Simulation summary

[r2SCAN on HSE06 geometries] α-quartz SiO2 [P3221], B on Si's site next to C on O's site, charge -1, spin 1, about C1 symmetry, nucleus: O with 1 B at 1.47 Å and 1 Si at 1.58 Å, 2.53 Å from the atom with the most spin: ¹⁷O quadrupole coupling constant = -5.60 MHz, site spin magnetisation (Voronoi-cell integration) = 0.028 electrons
[rev-vdW-DF2] reaction Ru(cymene)(chd)* → Ru(cyclo[CH2CHCHCHCHCH])(cymene)* + H* on Ru(0001) precovered with 0.6 cymene per nm², 1.59 nm² cell, chd: 1,3-cyclohexadiene, cymene: p-cymene (remark: this method missed its lab check on clean surfaces' barriers; any barrier to entering the layer is left out): apparent activation barrier, referenced to the gas-phase reactant = -0.65 eV